Simulation summary

We ran PBEsol on the band of the Si-O stretch of OH bonded to Si (mixed with the motion of the slab's own bonds; bend of OH bonded to Si; the higher in wavenumber of 2 such; one mode per cell) at the reacting site after the step O-H* + O-SiH3* → (O)2SiH2* + H2 (earlier: SiH3(NiPr2) binds at O-H and loses NiPr2 as HNiPr2) on a-SiO2 with 4.1 surface OH sites per nm² (computational cell 1.5 nm² in area) (remark: such values missed their lab check in r2SCAN+rVV10; one small patch, and a learned potential made the glass; the product may have lower forms) and found that its harmonic wavenumber is 1009 cm-1.
We ran HSE06-D3//r²SCAN+rVV10 on atomic S adsorbed on fluorinated α-Al2O3(0001), with 15.3 bridging F per nm² (surface concentration 0.73E14 cm-2) (remark: not checked against measurements) and found that its adsorption energy (negative if bound) is -0.17 eV.
We ran PW6B95-D3(BJ)//ωB97X-D3(BJ) on the product complex of the gas-phase protolysis Pt(MeCp)(CH3)3 + HCOOH → Pt(HCOO)(CH3)3 + MeCpH (singlet; MeCpH: 1-methylcyclopentadiene) (remark: not checked against measurements) and found that its enthalpy at 298 K relative to the separated reactants is -17.9 kJ/mol.
We ran RPBE//rev-vdW-DF2 on the reaction Mo(Cp)* → Mo* + (Cp)* on Mo/N-terminated β-Mo2N(001) (remark: no saddle, and the path may rise further; the top lies below the separated reactants or products) and found that its energy of the proposed path's top above the adsorbed reactant is 1.60 eV.
When surface decomposition of CH2C(CH)CH2* to CH2C(C)CH2* + H* on the Si termination of tetragonal-phase MoSi2(112) is calculated with optB88-vdW//rev-vdW-DF2 (remark: not checked against measurements), the reaction energy (each species adsorbed separately) is -0.13 eV.
When the reaction Hf(NMe2)4 → Hf(NMe2)3* + NMe2* (Hf(NMe2)4 = tetrakis(dimethylamido)hafnium) at a full inhibitor layer of pyrrole (bound by pyrrole → C4H4N* + ½ H2; 4.0 per nm²), less one molecule per cell, on Cu(111) (clean surface) (1.48 nm² of surface per supercell) is calculated with r²SCAN+rVV10 (remark: not checked against measurements; the inhibitors move aside, over an unknown barrier), the reaction energy (from the separated reactants to the adsorbed products) is -1.40 eV.
When a Hf atom (in C3H9HfNO; bonded to N and O, and to 3 O of the surface) of the adsorbed product of the step (O)2Hf(NEtMe)2* + H2O → (O)2Hf(NEtMe)(OH)* + HNEtMe (earlier: Hf(NEtMe)4 binds at O-H and loses NEtMe as HNEtMe, then the grafted group loses NEtMe as HNEtMe to another O-H) on hydroxylated monoclinic HfO2 (-111) facet with 2.3 terminal OH and 2.3 μ-OH groups per nm² (areal coverage of 0.76 per square nanometer) is calculated with r²SCAN+rVV10 (remark: the product may have lower forms), the bond length Hf-N is 2.02 Å, the bond length Hf-O is 2.13 Å, the shortest bond length Hf-O (to the surface) is 1.91 Å, the longest bond length Hf-O (to the surface) is 2.26 Å and the height above the adsorbate-free surface's top heavy atom is 0.4 Å.
We ran ωB97M-V/SMD//B3LYP-D4 on the aqueous cleavage of the Si-Sb bond of SiH2(OH)-SbH2 (a cluster model of antimony-doped silicon) by HF (3 additional explicit water molecules, 1 M etchant, associative mechanism) (remark: this method missed its lab check) and found that its Gibbs energy of the reactant complex relative to the separated reactants (25 °C) is 22.9 kJ/mol, its Gibbs energy of the first transition state relative to the separated reactants (Si-F forms and 2 H transfers, 25 °C) is 55.8 kJ/mol, its Gibbs energy of the first intermediate relative to the separated reactants (adduct, 25 °C) is 48.5 kJ/mol, its Gibbs energy of the second intermediate relative to the separated reactants (with the bond broken and a new group on the center, 25 °C) is 30.0 kJ/mol and its Gibbs energy of the product complex relative to the separated reactants (25 °C) is -73.0 kJ/mol.
We ran r²SCAN+rVV10 on ZrO2 with the monoclinic P21/c structure and 6.25% cationic substitution by Ce (film constrained in plane to the (001) net of the polar phase, biaxially strained by +2%, own lowest-energy orientation, alloy modeled by one Zr30Ce2O64 SQS) and found that its mean Born effective charge of Ce is 5.49 e, its mean Born effective charge of Zr is 5.33 e and its mean Born effective charge of O is -2.67 e.
When wurtzite AlN with Zr on 6.25% of the cation sites and compensating vacancies on 2.08% of the cation sites ((0001) film at -2% biaxial strain, one quasi-random Al44Zr3N48 cell) is calculated with r²SCAN+rVV10, the effective coordination number of Al is 4.0, the mean bond length of Al is 1.874 Å, the effective coordination number of Zr is 3.9, the mean bond length of Zr is 2.034 Å, the effective coordination number of N is 3.9 and the mean bond length of N is 1.880 Å.
When a Ti atom (bonded to 4 N, and to O of the surface) of intact adsorbed Ti(NMe2)4 on amorphous InGaZnO4 surface with OH at an areal density of 6.9 nm⁻² (areal coverage of 0.86 per square nanometer) is calculated with HSE06 ΔSCF on r²SCAN+rVV10 geometries (remark: not checked against measurements; one small patch, and a learned potential made the glass; the surface is metastable, as it has a lower form; less sure for a transition metal in a compound), the core-level Ti 2p3/2 binding-energy shift (relative to Ti bonded to 4 N in gaseous Ti(NMe2)4) is 0.19 eV.
We ran r2SCAN on wurtzite ZnO with Sr on 16.7% of the cation sites (stress-free, one quasi-random Zn40Sr8O48 cell, uniform polarization reversal through the layered hexagonal structure) (remark: the same calculation in r2SCAN+rVV10 missed its lab check; real films switch at far lower fields) and found that its intrinsic coercive field from the path's steepest slope (forward) is 19.4 MV/cm and its intrinsic coercive field from the path's steepest slope (backward) is 18.0 MV/cm.
When the reaction 3 [AlH(CH3)2]2(g) + 1/2 [ScBr3]2(g) → Al3Sc(s) + 3 Al(CH3)2Br(g) + 6 CH4(g) is calculated with rev-vdW-DF2 (remark: this method missed its lab check, putting depositions too far uphill), the electronic reaction energy is -2.22 eV, the reaction free energy with each gas at 1 bar (200 °C) is -5.00 eV, the reaction free energy with each gas at 1 bar (300 °C) is -5.63 eV and the reaction free energy with each gas at 1 bar (400 °C) is -6.24 eV.
We ran ωB97X-D3(BJ) on the protolysis transition state (IrF6 + (CH3)3CNH2 → Ir((CH3)3CNH)F5 + HF, gas phase) (quartet path) and found that its Ir-F distance (breaking bond) is 2.56 Å, its Ir-F Mayer bond order (breaking bond) is 0.19, its H-N distance (breaking bond) is 1.61 Å, its H-N Mayer bond order (breaking bond) is 0.11, its Ir-N distance (forming bond) is 2.63 Å and its Ir-N Mayer bond order (forming bond) is 0.19.
When a single gas-phase pair of neutral I and Ta atoms (most stable electronic state found within the spin-unrestricted approach) is calculated with scalar-relativistic ωB97M-V (remark: unlike r2SCAN's), the net number of unpaired spins (0.45 Å apart) is 2, the net number of unpaired spins (1.5 Å apart) is 2, the net number of unpaired spins (1.6 Å apart) is 2, the net number of unpaired spins (1.8 Å apart) is 2, the net number of unpaired spins (2 Å apart) is 2 and the net number of unpaired spins (2.2 Å apart) is 2.
We ran transition-state theory on r²SCAN+rVV10 on the etch step *AlF + *NH + HF(g) + HF(g) → *AlF-F + *NH-H + HF(g) (HF splitting its H-F bond over AlF and NH, with a second HF as the proton's relay) on AlN(10-10), with one F on each top Al and one H on each top N (0.93 nm² cell) (remark: not checked against measurements; the products lie above the transition state) and found that its log10 of the rate constant of crossing the barrier in s⁻¹ (from the adsorbed state, 25 °C) is -21.1, its log10 of the rate constant of crossing the barrier in s⁻¹ (from the adsorbed state, 250 °C) is -7.3 and its log10 of the rate constant of crossing the barrier in s⁻¹ (from the adsorbed state, 600 °C) is -0.1.
When Rh thermal ALD on Rh(111) with Rh(acac)(cod) as the precursor and O2 followed by NH3 as co-reactants (doses: 10 Pa for 2 s then 100 Pa for 10 s then 100 Pa for 10 s, with 5 s purges, acac: acetylacetonate, cod: 1,5-cyclooctadiene) is calculated with a mean-field microkinetic model on r²SCAN+rVV10//rev-vdW-DF2 (worse than guessing on published processes) (remark: this model missed its lab check; the model has no sink for the precursor's carbon, so any that stays limits growth; the slab's lower magnetic state isn't used), the lowest temperature of the ALD window (scanned from 50 to 400 °C) is 225 °C.
When interstitial C in beta-Si3N4 [P63/m] (net spin 1 μB at charge -1 and 0 μB at charge -2, in a metastable form at charge -1) is calculated with DD-r²SCAN + one-dimensional multiphonon theory with HSE06 coupling (remark: from an extrapolated curve; other routes probably dominate; near or past the s-wave limit, so it only shows fast capture; depends on where the coupling is taken; such values missed their lab check badly, and real capture can be far faster), the direct multiphonon capture cross-section at 300 K (hole capture at charge -2) is 1.6e-19 cm².
When Ru on Mo's site in 2H-MoTe2 [P63/mmc] is calculated with r²SCAN+rVV10 with HSE06 band edges (remark: less sure for a partly filled d or f shell; a charge may not be stable), the transition level above valence band (+2/+1) is 0.25 eV and the transition level below conduction band (+2/+1) is 0.94 eV.
When CH3CH(CH3)NCHCHNC(CH2)CH3/CoAl(110) with mixed Al/Co termination is calculated with optB88-vdW//rev-vdW-DF2 (remark: the same calculation in rev-vdW-DF2 missed its lab check on binding energies), the harmonic free energy of adsorption at 10 Pa (200 °C) is -2.14 eV, the harmonic free energy of adsorption at 10 Pa (300 °C) is -1.79 eV and the harmonic free energy of adsorption at 10 Pa (400 °C) is -1.44 eV.
When the reaction Si-H + H2O → Si-OH + H2 of one molecule with one Si-H bond in hydrogenated a-SiCN containing 39 atom % H (Si36N22C28H54 supercell) (Si–H 1.5 Å, one bond taken as typical, target Si bearing 1 H, 1 N and 2 C, outgoing H linked to 1 Si) is calculated with r²SCAN+rVV10 (remark: this method missed its lab check on reaction energies; the glass is a bond-switching model), the free energy of reaction (each gas at 1 bar, with the by-product removed to the gas, 25 °C) is -1.12 eV, the free energy of reaction (each gas at 1 bar, with the by-product removed to the gas, 400 °C) is -1.01 eV and the free energy of reaction (each gas at 1 bar, with the by-product removed to the gas, 900 °C) is -0.91 eV.
When an O atom (bonded to 1 H at 0.99 Å, 1 Zn at 1.99 Å and 1 Hf at 2.10 Å; bonded to the added H; 0.7 Å into the amorphous InGaZnO4 from the interface) at an O vacancy with added H (charge +3; 0.2 Å into the amorphous InGaZnO4 from the interface) in a stack of all-amorphous HfO2-on-InGaZnO4 stack is calculated with HSE06 ΔSCF (remark: atoms' shifts narrowly missed their lab check; one small model of the interface; includes a wider rearrangement of the stack; atoms move off their sites; the passivant doesn't stay bonded at the defect), the core-level O 1s binding-energy shift (relative to the mean line inside the amorphous InGaZnO4 without the defect) is 0.77 eV.
We ran ωB97X-D3(BJ) on gaseous Mo(O2CH)2⁺ (quartet, cation of: bis(formato)molybdenum) and found that its Hirshfeld charge on the Mo atom is 1.04 e, its Hirshfeld charge on each formato ligand is -0.02 e, its Hirshfeld spin population on the Mo atom is 2.72 and its Hirshfeld spin population on each formato ligand is 0.14.
When a single gas-phase pair of neutral F and K atoms (b = 0 trajectory on the lowest electronic state found, as a function of relative translational energy) is calculated with scalar-relativistic MP2 (remark: not checked against measurements), the distance of closest approach (at 1 eV) is 1.475 Å, the distance of closest approach (at 3 eV) is 1.411 Å, the distance of closest approach (at 10 eV) is 1.252 Å, the distance of closest approach (at 30 eV) is 1.012 Å, the distance of closest approach (at 100 eV) is 0.767 Å and the distance of closest approach (at 300 eV) is 0.575 Å.